{"compound": "OH-terminated α-cristobalite SiO₂(101) with 4.9 OH nm⁻² as single silanols", "system": "reaction O-AlMe(OiPr)* + H2O → O-AlMe(OH)* + iPrOH (co-reactant's ligand exchange; following O-H* + AlMe2(OiPr) → O-AlMe(OiPr)* + CH4; the grafted Al is bonded to one O and one OH of the surface), 1.63 nm² cell", "method": "HSE06-D3(BJ)//r2SCAN+rVV10", "computed HOMO–LUMO gap of the thin slab before reaction (including surface states) [eV]": 6.22, "top of the slab's occupied states referenced to vacuum before the step [eV]": -7.50, "lowest unoccupied energy level of the starting slab with respect to vacuum [eV]": -1.28, "computed band gap Eg of the thin slab with surface states at the transition-state geometry [eV]": 6.77, "computed final-state band gap Eg of the thin slab (with surface states, without any gas-phase product) [eV]": 6.48, "top of the slab's occupied states referenced to vacuum after the step once any gaseous product has left [eV]": -8.12}
{"compound": "Si(100)-(2×1), with one Br on each dimer atom", "system": "etch step (*Si)2SiBr2 + H2O(g) → (*Si)SiBr2(OH) + *SiH (H2O breaking the Si-Si back bond; once the site has reacted with 1 Br2), 1.18 nm² cell", "method": "HSE06-D3(BJ)//r2SCAN+rVV10", "remark": "includes the strain of a crowded layer; its k-points omit Γ, so the gap may be too wide; one ligand starts as a bridge to another atom", "computed HOMO–LUMO gap of the thin slab before the step, including surface states [eV]": 1.85, "highest occupied orbital energy of the initial slab on the absolute vacuum scale [eV]": -6.13, "pre-reaction lowest unoccupied energy level of the slab with respect to vacuum [eV]": -4.28}
{"compound": "amorphous Si3N4 with 4.3 NH2 and 4.3 NH per nm²", "system": "etch step (*N)2SiF2 + HF(g) + NH3(g) → (*N)SiF3 + *NH + NH3(g) (HF breaking the Si-N back bond, with NH3 as the proton's relay; once the site has reacted with 1 HF), at the Si that starts bonded to F at 1.59, F at 1.60, N at 1.71 and N at 1.73 Å, whose 1.71 Å bond breaks, 1.16 nm² cell", "method": "HSE06-D3(BJ)//r2SCAN+rVV10", "remark": "its edge-sharing tetrahedra may be unusually reactive; one patch of a glass that a learned potential made; one site of one small amorphous model; the surface is metastable, as it has a lower form", "computed electronic gap of the thin product slab (surface states included, no gas-phase products present) [eV]": 4.60, "position of the slab's highest occupied electronic level after the step and loss of any gaseous product (vacuum level set to zero) [eV]": -5.59, "E_LUMO − E_vac of the slab (after the step, any gaseous product desorbed) [eV]": -0.99}
{"compound": "slab of Ge(111) whose top-layer atoms are each capped with one H", "system": "etch step (*Ge)GeF3 + F2(g) → *GeF + GeF4(g) (F2 breaking the last Ge-Ge back bond; once the site has reacted with 2 HF), 1.25 nm² cell", "method": "HSE06-D3(BJ)//r2SCAN+rVV10", "remark": "its k-points omit Γ, so the gap may be too wide; may include the relief of strain in an etched pit", "computed electronic gap of the thin product slab (surface states included, no gas-phase products present) [eV]": 1.93, "position of the slab's highest occupied electronic level after the step and loss of any gaseous product (vacuum level set to zero) [eV]": -5.06, "E_LUMO − E_vac of the slab (after the step, any gaseous product desorbed) [eV]": -3.13}